Simulation summary

ordered TiTa₀.₅Nb₀.₅Si₄ (space group Cm), uniaxially strained by -1% along [001] / optB88-vdW / D(E) averaged from about 0.4 eV below to about 0.4 eV above EF: 0.388 states/eV per atom
CrMoN₂ (space group Pmm2), lattice parameters set to WMoN₂ values / r2SCAN+rVV10 / computed band gap: 0.00 eV